DFT results

crystal  symmetry  case  method  remark  result
heavily yttrium-doped ZnO (P63mc, 6.25% of the zinc replaced, 2.6×10²¹ dopant atoms/cm³)  -  non-SOC calculation, ordered array of neutral impurities, host at its undoped r2SCAN lattice constants  HSE06 on r2SCAN geometries  not checked against measurements  dopant-induced VB edge shift (host-core reference) -0.019 eV; unfolded spectral weight of the valence band maximum 78 %; Y contribution to the valence band maximum 0.2 %; conduction-band shift ΔEc relative to the undoped crystal, aligned at the host cores -0.235 eV; retained spectral weight at the conduction band minimum (CBM) 93 %; fraction of the conduction band edge state on yttrium 3.9 %
GaAs  F-43m  ordered alloy with Sc on 1 of 8 Ga sites, neutral Ga7ScAs8 cell of symmetry F-43m, in tension along [111], other stresses relaxed  DFT (PBEsol)  -  true stress at 15% elongation 10.4 GPa; true stress at 16.2% elongation 10.4 GPa; true stress at 17.5% elongation 9.65 GPa
the gas-phase reaction Hf(MeCp)2Me(OMe) + HF → Hf(MeCp)MeF(OMe) + MeCpH  -  -  ωB97M-V//PBE0-D3(BJ)  not checked against measurements  ΔH_298K for the reaction -41.6 kJ/mol; reaction Gibbs energy, ΔrG, at T = 298 K and p = 1 bar -62 kJ/mol; reaction Gibbs energy, ΔrG, at T = 500 K and p = 1 bar -76 kJ/mol; reaction Gibbs energy, ΔrG, at T = 700 K and p = 1 bar -89 kJ/mol
H atom loss from gaseous SiH(OH)2 to form Si(OH)2  -  -  B2GP-PLYP-D3(BJ)//ωB97X-D3(BJ)  not checked against measurements  dissociation energy at 0 K 1.71 eV
CH3C(CH)NH2(ads) → CH3C(CH)NH(ads) + H(ads) on Si-terminated CoSi2(111)  -  -  r2SCAN+rVV10//rev-vdW-DF2  not checked against measurements  reaction energy at infinite separation of the adsorbed species -0.74 eV
Si DB with Si_2O backbonding near the Al2O3/Si(001) interface  -  0.6 Å into the Si from interface 1, the upper (001) face of Si against Al2O3, total charge 0, reaction: Si• + HF → Si-F + H  r2SCAN+rVV10  one path at one site in one model; the released atom ends up bonded, not free; not checked against measurements  ΔEIS vs. DB⁰ + HF(g) -0.79 eV; final-state energy relative to the isolated neutral dangling bond and gas-phase HF -1.02 eV; reaction energy for infinitely separated reactants and products 0.02 eV
a-InGaZnO (In:Ga:Zn = 2:1:2)  -  In atom (bonded to 5 O; 3.14 Å from the defect) at an O vacancy (charge +2; the missing O was bonded to 1 In and 3 Zn; nearest metals Zn at 1.8 Å, Zn at 2.7 Å, In at 3.1 Å, Zn at 3.5 Å and Ga at 3.6 Å)  LAK on r2SCAN geometries  such values missed their lab check, which had only other elements; a learned potential made the glass; includes a lasting rearrangement of the glass  ¹¹⁵In NQCC (C_Q) -367 MHz
low-density amorphous structure of InGaZnO4 at 4.75 grams per cubic centimetre  -  In atom (with a share of the trapped electrons; neighbours O at 2.02, 2.03 and 2.12 Å; nearest metal Ga at 2.80 Å; 1.83 Å from the defect) at an O vacancy (charge 0; the missing O was bonded to 2 In and 1 Ga; nearest metals In at 1.7 Å, Ga at 1.7 Å, In at 1.8 Å, Zn at 3.4 Å and In at 3.8 Å)  r2SCAN ΔSCF  not checked against measurements; a learned potential made the glass  In 3d core-level shift (CLS) from the mean In binding energy in the pristine film -0.01 eV